{"formula": "perovskite SrTiO3 with 1 Pb for Sr in 8 formula units", "case": "stress-free, space group R3, pseudocubic axes a ≤ b ≤ c", "xc": "r²SCAN+rVV10", "remark": "not checked against measurements", "a-axis length [Å]": 3.904, "b lattice parameter [Å]": 3.904, "cell length c [Å]": 3.904, "V/f.u. [Å^3]": 59.49, "average cation–anion–cation bond angle between linked octahedra [deg]": 172.3}
{"formula": "zircon-type hafnium silicate", "case": "La_Hf-Y_Hf associate, charge 0, spin 1, about C1 symmetry, nucleus: O with 1 Si at 1.60 Å, 1 Y at 2.29 Å and 1 La at 2.38 Å, 5.39 Å from the atom with the most spin", "xc": "HSE06", "remark": "the defect's images may have set the spin's place", "¹⁷O principal hyperfine coupling constant (smallest in magnitude) [MHz]": 20.4, "principal component of A(¹⁷O) with the second-largest magnitude [MHz]": 21.0, "principal component of A(¹⁷O) with the largest absolute value [MHz]": -70.2, "core-polarization contribution to the ¹⁷O isotropic hyperfine coupling constant [MHz]": 25.7}
{"formula": "one F atom replacing one O atom in amorphous Ga-Zn oxide (Ga:Zn atomic ratio 2:1)", "case": "averaged over 3 defect sites whose anion is coordinated to 2 Ga and 1 Zn, electron chemical potential at the CBM, atomic reservoirs ½F2 and ½O2", "xc": "HSE06", "remark": "a learned potential made the glass; not checked against measurements", "formation energy of the defect in the -1 charge state [eV]": 0.19}
{"formula": "GaN (wurtzite), Zn content 16.7% and Hf content 16.7% of cation sites", "case": "(0001) epitaxial film, biaxial strain of 0%, alloy modelled by one Ga32Zn8Hf8N48 SQS, spatially uniform P reversal passing through hexagonal BN-like layers", "xc": "r²SCAN", "remark": "the same calculation in r2SCAN+rVV10 missed its lab check; real films switch at far lower fields", "intrinsic E_c from the steepest slope of the path (forward) [MV/cm]": 30.5, "E_c (intrinsic, max. path slope, backward) [MV/cm]": 31.0}
{"formula": "amorphous In-Zn oxide (In:Zn = 5:1)", "case": "O atom (bonded to 4 In; 2.81 Å from the defect) at interstitial H (charge -1; as H on metal; nearest metals In at 1.8 Å, In at 2.3 Å, In at 2.4 Å, In at 3.6 Å and In at 3.7 Å)", "xc": "LAK on r²SCAN geometries", "remark": "such values missed their lab check; a learned potential made the glass; usually not the lowest form at this charge; includes a lasting rearrangement of the glass", "¹⁷O NMR quadrupolar coupling parameter C_Q [MHz]": 1.66}
{"formula": "amorphous Ga-Zn oxide (Ga:Zn = 1:1)", "case": "O atom (neighbours Zn at 1.98 Å (which has 4 O), Zn at 1.98 Å (4 O), Zn at 2.01 Å (4 O), Zn at 2.03 Å (4 O); 2.69 Å from the defect) at an O vacancy (charge +2; the missing O was bonded to 1 Ga and 2 Zn; nearest metals Zn at 1.9 Å, Ga at 2.4 Å, Zn at 2.4 Å, Ga at 2.7 Å and Zn at 2.8 Å)", "xc": "r²SCAN with half a core hole", "remark": "such values missed their lab check; a learned potential made the glass", "ΔE_onset (O K-edge XAS, relative to the same atom without the defect) [eV]": 0.42, "shift in the center of gravity of the O K-edge absorption relative to the same atom without the defect [eV]": -0.07}
{"formula": "amorphous In-Ga-Zn-O (In:Ga:Zn = 2:1:2)", "case": "O atom (bonded to 1 In, 1 Ga and 2 Zn; 3.11 Å from the defect) at an O vacancy (charge +2; the missing O was bonded to 2 In and 1 Ga; nearest metals Ga at 2.0 Å, In at 2.2 Å, In at 2.5 Å, Ga at 3.3 Å and Zn at 3.6 Å)", "xc": "HSE06 on r²SCAN geometries", "remark": "such values missed their lab check; a learned potential made the glass; includes a lasting rearrangement of the glass", "¹⁷O NMR quadrupolar coupling parameter C_Q [MHz]": 2.28}
{"formula": "germanium (Ge)", "sg": "Fd-3m, No. 227", "case": "ordered alloy with silicon at a site fraction x = 1/16 on the germanium sublattice, neutral Ge15Si supercell, space group F-43m, (111)[11-2] shear, all other stress components relaxed", "xc": "r²SCAN", "minimum Ge–Ge distance at maximum stress among atoms that are neighbors in the unstrained crystal [Å]": 2.44, "d_max(Ge–Ge) at peak stress over the neighbour pairs of the undeformed lattice [Å]": 2.54, "shortest interatomic distance d(Ge–Si) at the highest stress for pairs that were neighbours before straining [Å]": 2.4, "largest separation of initially neighbouring germanium and silicon atoms at the highest stress reached [Å]": 2.47}
{"formula": "low quartz (silica)", "case": "Al_Si-Hf_Si associate, charge 0, spin 1/2, about C1 symmetry, nucleus: Si with 4 O at 1.60 to 1.62 Å, 5.46 Å from the atom with the most spin", "xc": "PBEsol on HSE06 geometries", "remark": "HSE06, which gave the structure, may spread the hole too far", "net unpaired spin inside the atomic Voronoi polyhedron [electrons]": 0.000}
{"formula": "Si0.5Ge0.5(100) with OH bonded to each dimer's Si and H bonded to its Ge, alternating from side to side along the dimer row", "case": "band of the Ge-H stretch of GeH bonded to three Si (one mode per cell) at the reacting site before the step O-H* + HfCl4 → O-HfCl3* + HCl, simulation cell of 1.2 nm²", "xc": "r²SCAN+rVV10", "remark": "not checked against measurements; one random arrangement of the alloy", "I_IR per cell (E ⊥ surface) [km/mol]": 33}
{"formula": "α-alumina", "sg": "R-3c, No. 167", "case": "Ca_Al-Si_Al associate, charge +2, spin 1, about C1 symmetry, nucleus: O with 3 Al at 1.86 to 1.94 Å, 1 O at 2.13 Å and 1 Ca at 2.14 Å, 5.82 Å from the atom with the most spin", "xc": "HSE06", "¹⁷O hyperfine coupling (A_xx + A_yy + A_zz)/3 [MHz]": -33.9, "anisotropic ¹⁷O hyperfine coupling constant b (A∥ = a + 2b) [MHz]": -35.8, "¹⁷O quadrupolar coupling constant C_Q [MHz]": -6.70, "quadrupolar asymmetry parameter η_Q": 0.29, "net unpaired spin inside the atomic Voronoi polyhedron [electrons]": 0.428, "s-orbital spin population in the atom's PAW sphere [electrons]": 0.011}
{"formula": "the gas-phase dissociative electron attachment e⁻ + TiCl3(Me-amd) → TiCl2(Me-amd)⁻ + Cl", "case": "Me-amd: N,N'-dimethylacetamidinato", "xc": "r²SCAN-D4//ωB97X-D3(BJ)", "remark": "not checked against measurements", "thermochemical threshold E_th(0 K) [eV]": 3.08}
{"formula": "ABC-type thermal ALD of CoSi2 on CoSi2(110) with mixed Co/Si termination (A = Co(tmeda)Cl2, B = SiH4, C = H2)", "case": "doses: 10 Pa for 2 s then 100 Pa for 10 s then 100 Pa for 10 s, with 5 s purges, tmeda: tetramethylethylenediamine", "xc": "a mean-field microkinetic model on r²SCAN+rVV10//rev-vdW-DF2 (worse than guessing on published processes)", "remark": "this model missed its lab check; growth from the precursor alone may be false; the model has no sink for the precursor's carbon, so any that stays limits growth; some by-products' volatility is assumed; saturation is unsure, as dense layers rebuild the surface; self-limited growth, with solid Si3N4 favoured", "net Co GPC at 100 °C [atoms/nm²]": 0.17, "net Si GPC at 100 °C [atoms/nm²]": 0.34, "net Co GPC at 300 °C [atoms/nm²]": 4.7, "net Si GPC at 300 °C [atoms/nm²]": 9.3}
{"formula": "elementary step Mo(CH2CHCHCH2)3* + * → Mo(CH2CHCHCH2)2(CH2CHCCH2)* + H* on Mo(110)", "xc": "r²SCAN+rVV10//rev-vdW-DF2", "remark": "the same calculation in rev-vdW-DF2 missed its lab check; the barrier may be far too high, as the path may not begin at the reactant's lowest pose", "activation energy from the adsorbed reactant [eV]": 1.00}
{"formula": "V_As near the HfO2/InAs(001) interface (In-terminated InAs)", "case": "at 1.9 Å into InAs off interface 1, the cation-terminated InAs (001) upper face bordering HfO2, with bonds to 4 In", "xc": "HISS", "remark": "one site in one model; one charge is only metastable; includes a wider rearrangement of the stack; not converged with the cell's size; the same calculation in HSE06 missed its lab check", "Fermi level position above the InAs VBM where the stable charge state changes between +1 and -1 [eV]": 0.85, "Fermi level position above the InAs VBM where the stable charge state changes between 0 and -1 [eV]": 0.73, "Fermi level position above the InAs VBM where the stable charge state changes between -1 and -2 [eV]": 1.38, "Fermi level position above the InAs VBM where the stable charge state changes between -1 and -3 [eV]": 1.26, "Fermi level position above the InAs VBM where the stable charge state changes between -2 and -3 [eV]": 1.14, "Fermi level position above the InAs VBM where the stable charge state changes between -3 and -4 [eV]": 2.30}
{"formula": "an extra Pt atom in amorphous Ni50Zr50", "case": "relaxed from the largest voids, mean over sites", "xc": "RPBE on r²SCAN geometries", "remark": "the same calculation in r2SCAN missed its lab check; a learned potential made the glass; single hops understate the barrier to diffusion", "minimum single-hop barrier [eV]": 1.01}
{"formula": "Ga dangling bond (backed by three N) with added SH near the interface of Al2SiO5 on GaN(0001)", "case": "in the GaN, 0.8 Å away from interface 1 with Al2SiO5, gallium face (0001)", "xc": "HISS", "remark": "one site in one model; a lower structure may be missing; the passivant also bonds to other atoms; a nearby site is lower; a lower state of another sort isn't counted; includes a wider rearrangement of the stack; its depth differs with its charge; the same calculation in HSE06 missed its lab check", "Fermi level position above the GaN VBM where the stable charge state changes between +2 and 0 [eV]": 2.42}
{"formula": "bare CaO(100)", "case": "top Ca atom (originally bonded to 5 O) carrying 2 Cl and 1 TMEDA (the surface has 2 H on its O atoms; TMEDA = tetramethylethylenediamine), 1.37 nm² cell", "xc": "r²SCAN+rVV10", "remark": "a state may be metastable", "Bader partial charge on the calcium atom [e]": 1.56, "total Bader charge on the ligands [e]": -1.69, "outward relaxation of the Ca atom [Å]": 1.43, "shortest bond distance from the Ca atom to the surface [Å]": 2.25, "number of unbroken bonds between the Ca atom and the surface": 2}
{"formula": "one Se atom on free-standing graphene with a six-atom hole (one ring) whose 6 rim atoms each carry one H", "xc": "HSE06-D3(BJ) on r²SCAN+rVV10 geometries", "remark": "barely checked against measurements", "E_b (most stable site, vs. free atom, positive when bound) [eV]": 0.90}
{"formula": "rock-salt magnesium oxide", "case": "Ga_Mg-V_Mg associate, charge 0, spin 1/2, about Cs symmetry, nucleus: Ga with 6 O at 1.95 to 2.13 Å, part of the defect, 4.6 Å from the atom with the most spin", "xc": "DD-PBE0 on HSE06 geometries", "remark": "HSE06, which gave the structure, may spread the hole too far", "nuclear quadrupole coupling constant (NQCC) of gallium-69 [MHz]": -8.72, "net unpaired spin inside the atomic Voronoi polyhedron [electrons]": 0.000}
{"formula": "the aqueous cleavage of the Ge-Si bond of Ge(OH)3-SiH3 (a cluster model of SiGe) by water (helped by H3PO4)", "case": "3 further explicit waters, etchant at 1 mol/L, an alternative to the lowest path found, associative path", "xc": "PBE0-D3(BJ)/SMD//B3LYP-D4", "remark": "this method missed its lab check; ωB97M-V's barriers for Ge and SiGe are far above those from measured etch rates", "Gibbs energy of activation at 25 °C taken as the largest increase from the reactants or any preceding minimum [kJ/mol]": 168.9}
{"formula": "Ni2Al3", "sg": "P-3m1", "case": "K migration by the vacancy mechanism, on Ni's site, paired with a vacancy of Ni", "xc": "RPBE on r²SCAN geometries", "remark": "the same calculation in r2SCAN missed its lab check; an upper bound", "E_a for diffusion at constant c_v [eV]": 0.36}
{"formula": "h-BN", "sg": "P63/mmc", "case": "Al on B's site next to B on N's site, at the measured lattice, charge -1, spin 1/2, about Cs symmetry, nucleus: N with 3 B at 1.46 to 1.59 Å and 1 Al at 2.05 Å, 2.86 Å from the atom with the most spin", "xc": "r²SCAN on HSE06 geometries", "C_Q(¹⁴N) [MHz]": -0.49, "net unpaired spin inside the atomic Voronoi polyhedron [electrons]": 0.004}
{"formula": "transition state of the gas-phase abstraction Rh(EtCp)(chd) + F → Rh(cyclo[C(CHCH3)CHCHCHCH])(chd) + HF", "case": "doublet path; chd: 1,3-cyclohexadiene", "xc": "ωB97X-D3(BJ)", "magnitude of the imaginary vibrational frequency [cm⁻¹]": 1430, "Rh–F bond length (additional bond between the reactants) [Å]": 2.60, "Rh-F MBO (additional reactant–reactant bond)": 0.20, "total Hirshfeld charge of the reactant 1 fragment [e]": 0.30, "net unpaired spin population on the atoms from the first reactant": 0.89}